DFT results

[LDA] Ba2VN3 in Cmce, P substituting for N (site 2 of 3), 1 in 12 (remark: doubtful: it includes the strain energy of another functional's geometry): substitution energy = 1.24 eV